First-principles data

| Compound | Symmetry | Theory | Result |
|---|---|---|---|
| LaIn | Cmcm, no. 63 | r2SCAN meta-GGA | principal EFG component Vzz at the La site -3.20 ×10²¹ V/m²; EFG asymmetry (La) 0.16; La quadrupolar coupling magnitude 15.9 MHz; La NQR frequency ν_NQR (highest line) 3.41 MHz; principal EFG component Vzz at the In site -7.44 ×10²¹ V/m²; EFG asymmetry (In) 0.81 |
| FrMnCl3 | P63/mmc | r2SCAN+U+rVV10 | principal EFG component Vzz at the Cl site -5.61 ×10²¹ V/m²; EFG asymmetry (Cl) 0.46; Cl quadrupolar coupling magnitude 11.1 MHz; Cl NQR frequency ν_NQR (highest line) 5.73 MHz |